Calculated properties

CoNbSi (space group P4/nmm) by r²SCAN → reflectance at a wavelength of 450 nm 49 %, reflectance at a wavelength of 550 nm 51 %, reflectance at a wavelength of 633 nm 55 %, reflectance at a wavelength of 650 nm 55 %
Ru6Al5Si (space group Cmmm) by r²SCAN → reflectance at a wavelength of 450 nm 35 %, reflectance at a wavelength of 550 nm 22 %, reflectance at a wavelength of 633 nm 43 %, reflectance at a wavelength of 650 nm 55 %